Simulation summary

Calculations on CsRbKH<sub>3</sub> (space group P2<sub>1</sub>/m) with r2SCAN+rVV10 yield a V<sub>zz</sub> at the Cs nucleus of 1.11 ×10²¹ V/m², a (V<sub>xx</sub> − V<sub>yy</sub>)/V<sub>zz</sub> at the Cs site of 0.38, an abs(C<sub>Q</sub>) for Cs of 0.092 MHz, a highest nuclear quadrupole resonance frequency of cesium of 0.019 MHz, a V<sub>zz</sub> at the Rb nucleus of -3.08 ×10²¹ V/m² and a (V<sub>xx</sub> − V<sub>yy</sub>)/V<sub>zz</sub> at the Rb site of 0.36.

Calculations on LiAgCu2Br4 (space group I-42m) with r2SCAN+rVV10 yield a V<sub>zz</sub> at the Li nucleus of -0.041 ×10²¹ V/m², a (V<sub>xx</sub> − V<sub>yy</sub>)/V<sub>zz</sub> at the Li site of 0.00, an abs(C<sub>Q</sub>) for Li of 0.040 MHz, a highest nuclear quadrupole resonance frequency of lithium of 0.020 MHz, a V<sub>zz</sub> at the Ag nucleus of -0.68 ×10²¹ V/m² and a (V<sub>xx</sub> − V<sub>yy</sub>)/V<sub>zz</sub> at the Ag site of 0.00.

With r2SCAN+rVV10, we obtain for KYCdSe3 (space group Cmcm) a V<sub>zz</sub> at the K nucleus of -0.144 ×10²¹ V/m², a (V<sub>xx</sub> − V<sub>yy</sub>)/V<sub>zz</sub> at the K site of 0.89, an abs(C<sub>Q</sub>) for K of 0.210 MHz, a highest nuclear quadrupole resonance frequency of potassium of 0.118 MHz, a V<sub>zz</sub> at the Y nucleus of 4.99 ×10²¹ V/m² and a (V<sub>xx</sub> − V<sub>yy</sub>)/V<sub>zz</sub> at the Y site of 0.25.

Calculations on Sr<sub>2</sub>Ni<sub>4</sub>ZnSb<sub>3</sub> (space group P-4m2) with r2SCAN meta-GGA yield a V<sub>zz</sub> at the Sr nucleus of 0.53 ×10²¹ V/m², a (V<sub>xx</sub> − V<sub>yy</sub>)/V<sub>zz</sub> at the Sr site of 0.69, an abs(C<sub>Q</sub>) for Sr of 3.88 MHz, a highest nuclear quadrupole resonance frequency of strontium of 0.620 MHz, a V<sub>zz</sub> at the Zn nucleus of 2.99 ×10²¹ V/m² and a (V<sub>xx</sub> − V<sub>yy</sub>)/V<sub>zz</sub> at the Zn site of 0.00.